First-principles data

clean (0001) surface of β-Si$_3$N$_4$, O atom (bonded to H and O, and to Si of the surface) of intact adsorbed H2O2, adsorbate coverage of 0.67 per nm² | r²SCAN ΔSCF on r²SCAN+rVV10 geometries (remark: not checked against measurements; the surface is metastable, as it has a lower form; at best metastable, as a reacted form is lower) | initial-state part of the O 1s shift (relative to O bonded to H and O in gaseous H2O2): 2.97 eV
SiO$_2$/4H-SiC(11$\bar{2}$0), O atom (bonded to 3 Si at 1.71 to 1.87 Å; 2.3 Å from the defect's centre; 0.5 Å into the 4H-SiC from the interface) at a Si vacancy (charge +1; spin moment 1 μB; 2.2 Å into the 4H-SiC from the interface) in a stack | PBEsol ΔSCF on HSE06 geometries (remark: atoms' shifts narrowly missed their lab check; one small model of the interface; includes a wider rearrangement of the stack; atoms move off their sites; includes this model's interface dipole) | initial-state part of the O 1s shift (relative to the mean line inside the amorphous SiO2 without the defect): 2.46 eV | final-state (screening) part of the O 1s shift (relative to the mean line inside the amorphous SiO2 without the defect): -1.27 eV
hydroxylated α-cristobalite SiO$_2$(101) (single silanols, 4.9 OH/nm²), O atom (in C5H14OSbSeSi; bonded to C and Sb; accepting an H bond from O) of the adsorbed product of the step O-Sb(OEt)2* + Se(SiMe3)2 → O-Sb(OEt)(Se(SiMe3))* + SiMe3(OEt) (earlier: Sb(OEt)3 binds at O-H and loses OEt as EtOH), adsorbate coverage of 0.61 per nm² | r²SCAN ΔSCF on r²SCAN+rVV10 geometries (remark: its lab check passed, but had no case like this; the product may have lower forms) | initial-state part of the O 1s shift (relative to the substrate's own line): 0.02 eV
fluorinated wurtzite ZnO(10$\bar{1}$0) (F coverage 11.9 nm⁻²), O atom (bonded to Ru, and to Zn of the surface) of intact adsorbed RuO4, adsorbate coverage of 0.75 per nm² | r²SCAN ΔSCF on r²SCAN+rVV10 geometries (remark: not checked against measurements; the surface is metastable, as it has a lower form) | initial-state part of the O 1s shift (relative to O bonded to Ru in gaseous RuO4): 1.05 eV
amorphous HfO$_2$ bearing 6.7 fluorine atoms per square nanometer, O atom (bonded to H and C; donating an H bond to F) of intact adsorbed HCOOH, adsorbate coverage of 0.84 per nm² | r²SCAN ΔSCF on r²SCAN+rVV10 geometries (remark: its lab check passed, but had no case like this; one small patch, and a learned potential made the glass; the surface is metastable, as it has a lower form; at best metastable, as a reacted form is lower; a bond of the surface opens) | initial-state part of the O 1s shift (relative to the substrate's own line): 2.54 eV